cubic Ti7TaN8 [#225], (100) face, slab: large by the study of adsorption in BEEF-vdW (on RPBE's structures) -> BEEF-vdW ensemble spread of the H* binding energy 0.23 eV